Simulation summary

LDA (VWN) run on B3Sb2As [P3m1] finished: average electron effective mass = 0.31 m0
HISS run on Sc-Ag-Cu compound Sc3Ag2Cu [P-3m1] finished: atomic volume = 19.4 Å³ per atom
r2SCAN meta-GGA run on hafnium zirconium chromium carbide HfZr2CrC4 [P1], Cm ordering finished: atomic volume = 12.0 Å³ per atom
HSE06 hybrid DFT run on InKP2S7 [C2], under an applied pressure of 0.5 GPa finished: average electron effective mass = 1.43 m0
HSE06 hybrid DFT run on Ga3As2Sb [P-3m1] finished: D(E) averaged from about 0.2 eV below to about 0.2 eV above EF = 0.314 states/eV per atom
GAM run on ordered TiSe2.5S0.5 [Pm] (remark: doubtful: it includes the strain energy of another functional's geometry) finished: E_form = -0.46 eV per atom
DFT (PBEsol) run on ordered YSc0.5Al0.5N2 [C2/m] finished: minimum optical phonon frequency ω_min at the Γ point (imaginary modes negative) = 100.4 1/cm
MGGAC run on CuTaF6 [P42/mcm], on the lattice of NaTaF6 finished: computed minimum direct band gap = 1.567 eV